First-principles data

1. α-cristobalite SiO2(101) with 4.9 single silanols per nm², band of the Ru-N stretch of NH bonded to N and Ru (one mode per cell) at the reacting site after the step O-Ru(EtCp)* + N2H4 → O-Ru(NHNH2)* + EtCpH (earlier: Ru(EtCp)(dmpd) binds at O-H and loses dmpd as Hdmpd; dmpd = 2,4-dimethylpentadienyl), 1.6 nm² cell: r2SCAN+rVV10 (remark: not checked against measurements; the product may have lower forms; less sure, as it couples to atoms that were held) IR intensity per cell with the field normal to the surface 2.0 km/mol